Simulation summary

Task: estimate the r²SCAN result for Sc5CoAu2 (Pbam).
Answer: avg. Bader vol. (Sc) 12.4 Å3, avg. Bader vol. (Co) 30.3 Å3 and avg. Bader vol. (Au) 33.3 Å3

Q: What does r²SCAN give for PtZnSb (F-43m) (remark: metallic, and in good metals electrons carry most of the heat)?
A: The electronic heat conductivity λ_e at room temperature by the Wiedemann–Franz–Lorenz law is 59 W/mK, the ratio of bulk modulus to shear modulus is 4.92, the v_l is 3.81 km s⁻¹, the transverse elastic wave velocity v_t is 1.52 km s⁻¹, the Debye velocity is 1.73 km s⁻¹, the Debye characteristic temperature is 190 K and the theoretical minimum κ_L is 0.52 W/mK.

Q: What does r2SCAN+rVV10 give for Mo2TeSe3 (P-6m2)?
A: The electron effective mass is 0.77 mₑ.

Q: What does r²SCAN give for GaBF4 (Pnma)?
A: The number of 2p electrons per fluorine atom in filled states is 5.5 and the mean energy of the filled fluorine 2p states measured from the valence band edge is -3.97 eV.

Q: What does r²SCAN give for SrBi2O3(TeO3) (R3)?
A: The ratio of bulk modulus to shear modulus is 1.87, the v_l is 2.78 km s⁻¹, the transverse elastic wave velocity v_t is 1.55 km s⁻¹, the Debye velocity is 1.73 km s⁻¹, the Debye characteristic temperature is 198 K and the theoretical minimum κ_L is 0.49 W/mK.

Task: estimate the r²SCAN result for K2Cu3US5 (Cmcm).
Answer: plasma frequency ω_p 1.17 eV, root mean square (RMS) electron velocity on the Fermi surface 2.04 ×10⁵ m/s, ρ_0λ product 80.3 ×10⁻¹⁶ Ω m², smallest principal plasma frequency 0.04 eV, maximum plasma frequency 2.03 eV and ρλ along the most favorable axis 26.8 ×10⁻¹⁶ Ω m²

Task: estimate the r2SCAN+rVV10 result for C8H4Br2O2 (C2/c).
Answer: first-order pressure coefficient of the electronic gap -157 meV/GPa, calculated volumetric deformation potential of the energy gap 1.97 eV, calculated direct band gap deformation potential ∂E_g,dir/∂ln V -0.08 eV and bulk modulus B 12.5 GPa

Q: What does r²SCAN give for Mn6AlSi (P4/mmm)?
A: The cell volume per atom is 13.1 Å³/atom.